First-principles data

## orthorhombic CoMn5 (Cmmm)
GGA-PBEsol results
remark: doubtful
unit-cell parameter a: 3.488 angstrom
cell parameter along the b axis: 10.60 angstrom
lattice constant c: 3.436 angstrom
theoretical density: 8.725 g/cm³
mean distance to the closest neighbouring atom: 2.433 angstrom
average distance from Co to its 12 nearest neighbors: 2.444 angstrom

## monoclinic BiLiSrTe3 (P2_1/m)
HSE results
unit-cell parameter a: 9.298 angstrom
cell parameter along the b axis: 4.477 angstrom
lattice constant c: 9.745 angstrom
theoretical density: 5.779 g/cm³
mean distance to the closest neighbouring atom: 2.978 angstrom
conventional-cell β: 103.5 degrees

## A15 Cr3Si
r²SCAN results
unit-cell parameter a: 4.472 angstrom
theoretical density: 6.833 g/cm³
mean distance to the closest neighbouring atom: 2.302 angstrom
average distance from Cr to its 14 nearest neighbors: 2.599 angstrom
experiment: a = 4.558 Å (cubic), density = 6.52 g/cm³ (A15, pycnometric)

## tetragonal Ir2LuTi2 (I4/mmm)
GGA-PBEsol results
unit-cell parameter a: 4.164 angstrom
lattice constant c: 10.65 angstrom
theoretical density: 11.78 g/cm³
mean distance to the closest neighbouring atom: 2.648 angstrom
average distance from Lu to its 16 nearest neighbors: 3.291 angstrom

## Sr2CoGe (R3m)
r²SCAN results
unit-cell parameter a: 4.148 angstrom
lattice constant c: 24.82 angstrom
theoretical density: 4.132 g/cm³
mean distance to the closest neighbouring atom: 2.788 angstrom
average distance from Sr to its 6 nearest neighbors: 3.182 angstrom

## In2O, freestanding sheet
r2SCAN+D3(BJ) results
unit-cell parameter a: 3.185 angstrom
mean distance to the closest neighbouring atom: 2.418 angstrom
thickness between the outermost atoms: 3.141 angstrom

## cristobalite-type GeO2 (P4_12_12)
r²SCAN results
unit-cell parameter a: 4.980 angstrom
lattice constant c: 7.099 angstrom
theoretical density: 3.947 g/cm³
mean distance to the closest neighbouring atom: 1.749 angstrom
average distance from Ge to its 4 nearest neighbors: 1.749 angstrom
experiment: a = 4.99, c = 7.06 Å (α-cristobalite type); GeO2 (phase not stated): density = 4.25 g/cm³

## trigonal Ag2BiPSr2 (P3m1)
GGA-PBEsol results
unit-cell parameter a: 4.631 angstrom
lattice constant c: 8.364 angstrom
theoretical density: 6.744 g/cm³
mean distance to the closest neighbouring atom: 2.884 angstrom
average distance from P to its 3 nearest neighbors: 2.676 angstrom